Calculated properties

With optB88-vdW, we obtain for Zn2PbO4 [Cmmm] a density of electronic states g(E) within roughly 0.2 eV on either side of the Fermi level of 0.163 states/eV per atom.